crystal; space group; case; method; result
Ga4N3P; #121; neutral phosphorus-on-nitrogen antisite (P_{N}) (site 2 of 2), 32-atom supercell, referenced to the pure elements; PBEsol; E_f 1.8 eV
CsAcSSe; R3m; (11-20) surface, 8.9 Å film; HSE06; surface energy per unit area 0.5 J/m^2
LiRhSe2; P-3m1; (10-10) surface, 13.0 Å film; HSE06; calculated energy gap 1.0 eV
PtSbAs(001) surface; #14; d_slab = 9.4 Å; PBEsol; vacuum work function 4.9 eV
CaZr5N6; -; (010) film, about 15 Å thick ({110} on the underlying cubic axes), with C for the outermost N; PBEsol; vacuum work function 3.9 eV
ScPt2Ga7; #139; neutral missing gallium atom (V_{Ga}) (4-fold site), 30-atom supercell, referenced to the pure elements; r²SCAN; E_f 1.1 eV
Ga3Al3PSb5; #25; -; r²SCAN0; "calculated largest energy gap near the Fermi level 1.796 eV; calculated energy gap between occupied and unoccupied states 1.796 eV"
TiTaMoRh(110) surface; #216; d_slab = 4.4 Å; MGGAC; density of states within about 0.2 eV of the Fermi energy 0.698 states/eV per atom